DFT results

Calculations on monoclinic Ag2HgGeS3Te (space group Cm) (+3% (001) biaxial strain) with DFT (PBEsol) yield a total energy per atom referenced to zero strain of 5.612 meV/atom and a half-trace of the in-plane stress tensor (compression negative) of 1.209 GPa.